First-principles data

- Ac<sub>2</sub>Si<sub>2</sub>S<sub>7</sub> [P-1]: r²SCAN volume per atom 26 Å3/atom
- IrSbTe [P213]: r²SCAN+rVV10 formation energy per atom -0.5 eV per atom
- (111)-oriented Mg<sub>16</sub>Sb<sub>8</sub>N<sub>23</sub>F surface [P1]: r²SCAN surface energy σ 1.4 J/m^2
- LiNiSb [F-43m]: r²SCAN+rVV10 magnetic moment 0.0 μ_B/atom
- AgCu<sub>2</sub>TaTe<sub>2</sub>S<sub>2</sub> [P2], hydrogen at an interstitial site (H<sub>i</sub>): r²SCAN, against HSE06's band edges donor level below the CBM 1.30 eV, energy of the defect's acceptor level (E<sub>VBM</sub> = 0) 1.04 eV, ionisation energy of the defect's deepest level with respect to the closer band edge 1.02 eV, H⁺ interstitial formation energy at the valence band edge 1.31 eV
- Cu2ZnTiO4 [P2/m]: HSE calculated direct band gap 2.31 eV
- Nb<sub>14</sub>CrB<sub>30</sub> [P6/mmm]: r²SCAN crystal density 6.74 g cm⁻³, energy above the lowest-energy combination of other phases 6 meV/atom, cohesive energy E<sub>c</sub> 6.93 eV per atom, total density of states (TDOS) at E<sub>F</sub> 0.27 per eV per atom
- Fe6GaSb3 [R3m]: r²SCAN crystal density 7.95 g cm⁻³, energy above the lowest-energy combination of other phases 115 meV/atom, cohesive energy E<sub>c</sub> 3.79 eV per atom, total density of states (TDOS) at E<sub>F</sub> 0.50 per eV per atom
- LiNi16Si24Te8 [R-3m]: r²SCAN volume per atom 16 Å3/atom
- (30-32)-oriented Nb<sub>2</sub>WC<sub>3</sub> surface [P-62m]: r²SCAN surface energy σ 2.8 J/m^2
- CsRh<sub>4</sub>Ga<sub>2</sub>Ge<sub>2</sub> [I4/mmm]: r²SCAN+rVV10 formation energy per atom -0.5 eV per atom
- Ba7B30 [P4/mmm]: r²SCAN magnetic moment 0.0 μ_B/atom